We ran RPBE on S trapped at a vacancy in Co (Fm-3m) (ferromagnetic, S next to 12 Co) (remark: it has a very soft mode at the vacancy, so its vibrations are rough) and found that its energy quantum of the softest of the three localised sulfur vibrations with the host held fixed is 5 meV, its intermediate ħω of the three localized S modes in a rigid host lattice is 5 meV and its ħω_max of the three S modes (fixed host) is 5 meV. When migration of the S interstitial in tetragonal Ta (P4_2/mnm, #136) (highest saddle for diffusion along [001], S coordinated by 6 Ta, host Ta off lattice sites) is calculated with r2SCAN, the vibrational quantum of S for the lower of two modes orthogonal to the reaction coordinate (rigid host) is 41 meV and the energy ħω of the higher of the two S modes transverse to the diffusion path (frozen lattice) is 70 meV.